Formula; Symmetry; Method; Remark; Energy of mixing from BaZrO3 and SrZrO3 in the Pm-3m structure [meV/atom]
ordered Ba0.5Sr0.5ZrO3; Fm-3m; rigid-ion Morse (force field); doubtful: the cell and its end members may not have kept one structure; 1.504
Ba2SrZr3O9; P-3m1; AM05; doubtful: it includes the strain energy of another functional's geometry; 1.333